Simulation summary

WC run on SrH12O6Cl2 in P321, chlorine-site bromine, substitution level 1/4 finished: substitution energy E_sub = 0.39 eV
r2SCAN run on Hf2WAl3 in R-3m, aluminum-site silicon, substitution level 1/12 finished: substitution energy E_sub = -0.14 eV
PBEsol run on La2Pt4Ga3Si in C222, gallium-site mercury (5-fold site), substitution level 1/9 finished: substitution energy E_sub = 1.24 eV
PBEsol run on La2Pt3NiSi4 in C222, silicon-site germanium (site 2 of 3), substitution level 1/12 finished: substitution energy E_sub = 0.47 eV
PBEsol run on pyrite platinum pernitride, platinum-site vanadium, substitution level 1/8 finished: substitution energy E_sub = -0.59 eV
PET-OMat-S (machine-learned potential) run on ScZrRuFe in F-43m, zirconium-site tantalum, substitution level 1/8 finished: substitution energy E_sub = -0.15 eV
LDA run on ScAgGe in P-6m2, Ga substituting for Ge, 1 in 12 (remark: doubtful: it includes the strain energy of another functional's geometry) finished: substitution energy E_sub = -0.04 eV
PBEsol run on Zr4Ni7Ge6 in Im-3m, germanium-site gallium, substitution level 1/12 finished: substitution energy E_sub = 0.22 eV
MS-B86bl run on rock-salt ScS in Fm-3m, Cr substituting for Sc, 1 in 16 (remark: doubtful: it includes the strain energy of another functional's geometry) finished: substitution energy E_sub = 2.55 eV
LDA run on cubic Laves phase NbCo2, niobium-site iridium, substitution level 1/8 (remark: doubtful: it includes the strain energy of another functional's geometry) finished: substitution energy E_sub = -0.36 eV
LDA run on BaSiSe3 in C2/m, silicon-site gallium, substitution level 1/8 (remark: doubtful: it includes the strain energy of another functional's geometry) finished: substitution energy E_sub = 0.74 eV
PBEsol run on Au3Ag2Sn2 in C2/m, silver-site magnesium, substitution level 1/8 finished: substitution energy E_sub = -1.01 eV
MACE-MPA-0 (machine-learned potential) run on Sn5Ge7 in P-4m2, germanium-site boron (site 4 of 4), substitution level 1/14 finished: substitution energy E_sub = 1.06 eV
r2SCAN run on La2Pt3GaSi4 in C222, lanthanum-site barium, substitution level 1/6 finished: substitution energy E_sub = 1.65 eV
r²SCAN+rVV10 run on Ga7P6As in R3m, gallium-site germanium (site 6 of 7), substitution level 1/21 finished: substitution energy E_sub = 1.94 eV
PET-MAD-S 1.6 (machine-learned potential) run on Hf5SnSb2 in C2/c, Al substituting for Sn, 1 in 4 finished: substitution energy E_sub = -0.63 eV
r²SCAN+D3(BJ)-ATM run on MgHgZn2Se4 in I-42m, selenium-site iodine, substitution level 1/16 (remark: doubtful: it includes the strain energy of another functional's geometry) finished: substitution energy E_sub = 1.28 eV
HSE06 run on MgSnSi2O7 in C2, silicon-site aluminum, substitution level 1/6 (remark: doubtful: it includes the strain energy of another functional's geometry) finished: substitution energy E_sub = 2.75 eV
HSE06 run on Na2GeSe3 in P2_1/c, selenium-site sulfur (site 2 of 3), substitution level 1/12 finished: substitution energy E_sub = -0.10 eV
GAM run on Ta3GaC in Cmcm, tantalum-site molybdenum (15-fold site), substitution level 1/18 (remark: doubtful: it includes the strain energy of another functional's geometry) finished: substitution energy E_sub = 0.56 eV
PBEsol run on Nb2Ru6B in Fm-3m, niobium-site tungsten, substitution level 1/8 finished: substitution energy E_sub = 0.72 eV
r2SCAN run on HfZn3Ga3 in R-3m, gallium-site lead, substitution level 1/12 finished: substitution energy E_sub = 0.96 eV
SevenNet-0 (machine-learned potential) run on cubic barium disilicide, barium-site yttrium, substitution level 1/8 finished: substitution energy E_sub = 0.14 eV
HSE06 run on rhombohedral barium bismuthate, bismuth-site iridium (site 2 of 2), substitution level 1/8 (remark: doubtful: the cell isn't fully relaxed) finished: substitution energy E_sub = 0.92 eV